formula	symmetry	case	method	remark	result
PbSiGe2	P3m1	at 1.5 gigapascals	GGA-PBE	-	density of states at the Fermi level 0.217 states/eV per atom; mean Fermi velocity 4.304 10⁵ m/s
VWSb2 (vanadium tungsten antimonide)	P-3m1	-	GGA-PBEsol	-	density of states at the Fermi level 0.951 states/eV per atom; spin polarisation near the Fermi level -42.78 %; largest spin moment on one atom 1.450 μB
intermetallic Al3Sn	I4/mmm	-	GGA-PBEsol	-	density of states at the Fermi level 0.413 states/eV per atom; mean Fermi velocity 12.96 10⁵ m/s
La2FeAlO6 (lanthanum iron aluminum oxide)	P4/mmm	-	GGA-PBE	-	density of states at the Fermi level 0.263 states/eV per atom; spin polarisation near the Fermi level -55.66 %
CoNi2Si6 (cobalt nickel silicide)	Immm	+0.75% isotropic strain within the (001) plane	RPBE	-	density of states at the Fermi level 0.149 states/eV per atom
Y3CeO4 (yttrium cerium oxide)	Amm2	at 15 gigapascals	GGA-PBE	doubtful	density of states at the Fermi level 0.819 states/eV per atom; largest spin moment on one atom 0.362 μB
3R-NbS2	R3m	-	PBE+D3(BJ)	-	density of states at the Fermi level 0.900 states/eV per atom; mean Fermi velocity 2.602 10⁵ m/s
titanium monocarbide	P6_3mc	-	LDA	-	density of states at the Fermi level 0.134 states/eV per atom
Ge2Ga2Te5	P-3m1	at 1 gigapascals	LDA (VWN)	-	density of states at the Fermi level 0.408 states/eV per atom
Hf3Co3Ge2Si	P-6	-	GGA-PBEsol	-	density of states at the Fermi level 0.723 states/eV per atom
intermetallic NiZnSn2	P-3m1	-1% isotropic strain within the (0001) plane	GGA-PBEsol	-	density of states at the Fermi level 0.379 states/eV per atom; mean Fermi velocity 9.059 10⁵ m/s; energy relative to the unstrained cell 2.236 meV/atom; mean in-plane stress, positive in tension -1.840 GPa
WReO6 (tungsten rhenium oxide)	P4/mmm	at 3 gigapascals	GGA-PBE	-	density of states at the Fermi level 0.164 states/eV per atom
lanthanum nitride	Fm-3m	cell parameters taken from InN	GGA-PBE	-	density of states at the Fermi level 0.402 states/eV per atom; mean Fermi velocity 6.922 10⁵ m/s; shear modulus (Hill average) 59.72 GPa; Young's modulus (Hill average) 169.6 GPa; elastic constant C11 624.9 GPa; elastic constant C12 215.4 GPa
ZrNbN2 (zirconium niobium nitride)	P3m1	-	rSCAN	-	density of states at the Fermi level 0.754 states/eV per atom; mean Fermi velocity 2.769 10⁵ m/s
intermetallic TiAl2	I4/mmm	-	r2SCAN+D3(BJ)	-	density of states at the Fermi level 0.456 states/eV per atom; mean Fermi velocity 5.971 10⁵ m/s
SnGe	F-43m	-	GGA-PBEsol	-	density of states at the Fermi level 0.040 states/eV per atom
CdTe	Fm-3m	on the lattice of SnTe	WC	-	density of states at the Fermi level 0.584 states/eV per atom; mean Fermi velocity 4.581 10⁵ m/s
CuBiH4	Cmmm	-	rev-vdW-DF2	-	density of states at the Fermi level 0.211 states/eV per atom
intermetallic FeCo2Ni3	C2/m	at 5 gigapascals	GGA-PBEsol	-	density of states at the Fermi level 1.050 states/eV per atom; spin polarisation near the Fermi level -70.72 %; largest spin moment on one atom 2.604 μB
indium monosulfide	P6_3/mmc	initial structure: wurtzite	LDA	-	density of states at the Fermi level 0.533 states/eV per atom; mean Fermi velocity 5.526 10⁵ m/s
intermetallic Mo2IrCu	Pmm2	at 8 gigapascals	RPBE	-	density of states at the Fermi level 0.698 states/eV per atom; mean Fermi velocity 3.998 10⁵ m/s
ε-FeSi-type nickel monosilicide	-	-	GGA-PBE	-	density of states at the Fermi level 0.314 states/eV per atom
vanadium mononitride	P4/nmm	at 4 gigapascals	GGA-PBE	-	density of states at the Fermi level 0.776 states/eV per atom; mean Fermi velocity 4.483 10⁵ m/s
PbVCO	P3m1	-	rev-vdW-DF2	-	density of states at the Fermi level 0.209 states/eV per atom; mean Fermi velocity 5.246 10⁵ m/s
ordered Si0.5Ge0.5	P6_3/mmc	at 4.5 gigapascals	PBEsol+SOC	-	density of states at the Fermi level 0.329 states/eV per atom
L11 NiCu	-	-	WC	-	density of states at the Fermi level 0.779 states/eV per atom; mean Fermi velocity 3.878 10⁵ m/s
Sn2CGe	R3m	-	revPBE	-	density of states at the Fermi level 0.168 states/eV per atom
ordered Sn0.25Si0.25Ge0.5	P3m1	+1% isotropic strain within the (0001) plane	LDA	-	density of states at the Fermi level 0.080 states/eV per atom; energy relative to the unstrained cell 2.197 meV/atom; mean in-plane stress, positive in tension 1.479 GPa
VSSe	P-3m1	on the lattice of TiSSe	PBE+D3(BJ)	-	density of states at the Fermi level 0.405 states/eV per atom; spin polarisation near the Fermi level -54.57 %; largest spin moment on one atom 0.764 μB
GdMn2Sb2	P-3m1	at 6 GPa	r²SCAN	-	density of states at the Fermi level 1.112 states/eV per atom; spin polarisation near the Fermi level -72.74 %; largest spin moment on one atom 6.876 μB
monoclinic NbTe2	C2/m	at 6 GPa	LDA	-	density of states at the Fermi level 0.395 states/eV per atom
TaGe	P63/mmc	-	GGA-PBE	doubtful	density of states at the Fermi level 0.890 states/eV per atom; mean Fermi velocity 3.696 10⁵ m/s